First-principles data

SiGe₂N₄ in No. 122 / GGA-PBE / calculated E_gap 2.37 eV
Pb₄S₃Se in No. 166, substitutional As impurity at the S site (As(S)) (site 2 of 2), 1 out of 12 / GGA-PBE / ΔE_sub 1.66 eV
tantalum molybdenum oxide (TaMoO₄) in No. 14, (001) facet, 5.0 Å thick film / GGA-PBE / E_surf 1.23 J m⁻²
In₂PSb(112̄0) surface in No. 166, 7.9 Å thick film / RPBE+D3 (remark: doubtful) / density of states N(E) averaged over approximately EF ± 0.2 eV 0.483 states/eV per atom
magnesium zinc fluoride (MgZnF₄) in No. 65 / GGA-PBE (remark: without LO-TO splitting) / highest optical phonon frequency at Γ 491 cm⁻¹
lanthanum ruthenium carbide (LaRu₃C₂) in No. 191, neutral O interstitial defect (Oᵢ), 36-site supercell / GGA-PBE / density of states N(E) averaged over approximately EF ± 0.4 eV 0.384 states/eV per atom
VSiC2 in P3m1, neutral V vacancy (site 1 of 2), 32-atom cell / GGA-PBEsol / spin polarization near the Fermi level 2.16 % / net spin magnetisation per cell 0.145 μ_B / largest local spin magnetic moment μ_spin 0.025 μ_B
yttrium lutetium oxide (Y₃LuO₆) in No. 8 / r²SCAN / mean separation ⟨d⟩ between yttrium and its 7 closest neighbors 2.365 Å / mean separation ⟨d⟩ between lutetium and its 7 closest neighbors 2.346 Å